Simulation summary

Task: estimate the HISS result for α-krypton difluoride.
Answer: computed direct gap Eg,dir 6.536 eV

Q: What does DFT (r2SCAN) give for tetragonal LaAu4Ag2 (I4/mmm)?
A: The formation energy per atom is -0.5 eV/atom.

Q: What does DFT (PBEsol) give for GaAl3PAs3 (Amm2) (+3% biaxial strain in the (001) plane)?
A: The atomic volume is 23 Å³/atom.

Task: estimate the DFT (r2SCAN) result for monoclinic Hg2Zn2Se3Te (Cm) (+2.4% equibiaxial strain in (001), other strain components zero) (remark: without LO-TO splitting).
Answer: maximum zone-center phonon frequency (no LO-TO splitting) 192 1/cm

Task: estimate the DFT (PBEsol) result for tetragonal Cs2PbCl4Br2 (I4/mmm) (at the lattice parameters of Cs2GeCl4Br2).
Answer: lowest zone-center optical phonon frequency (negative if imaginary) 34.82 1/cm

Q: What does DFT (PBEsol) give for rhombohedral Hf3Al4B2 (R32) (remark: doubtful: the cell and its end members may not have kept one structure)?
A: The ΔE_mix vs. P6/mmm HfB2 and P6/mmm HfAl2 is 364.6 meV per atom.

Q: What does r2SCAN+D3(BJ) give for tetragonal Lu2TiNbGe2 (P-4m2)?
A: The electronic density of states near the Fermi level (within about 0.2 eV) is 0.677 states/eV per atom.

Q: What does HSE03+SOC give for tetragonal Y2InCu3 (P4mm)?
A: The computed band-gap energy is 0.0 eV.

Q: What does DFT (r2SCAN) give for cubic ordered Ba0.25Sr0.75O (Pm-3m) (biaxially strained by +2% in the (001) plane)?
A: The strain energy per atom is 7.761 meV per atom and the average in-plane stress (σxx + σyy)/2 (tensile > 0) is 3.223 GPa.

Q: What does hybrid DFT (HSE06) give for rhombohedral CuAu2In4 (R-3m)?
A: The lowest zone-center optical phonon frequency (negative if imaginary) is 47.90 1/cm.

Task: estimate the DFT (r2SCAN) result for orthorhombic ordered Cd0.5Mg0.5Te (Pmm2).
Answer: D_calc 4.715 g/cm³, ⟨dNN⟩ 2.812 Å, lattice parameter a 4.610 Å, lattice constant b 4.610 Å, lattice constant c 19.48 Å and average of the 4 shortest interatomic distances from the Mg site 2.800 Å

Q: What does SOGGA give for tetragonal Zr8Pt2AgAu (I4/mmm)?
A: The atomic volume is 20 Å³/atom.